DFT results

[HSE06] Al5PAs4 (R3m), (11-20) surface, 6.0 Å film: computed band gap = 0.96 eV
[LDA] CuRh (P-6m2, #187), (11-20) surface, 5.3 Å thick (remark: doubtful: it includes the strain energy of another functional's geometry): specific surface energy = 2.49 J/m²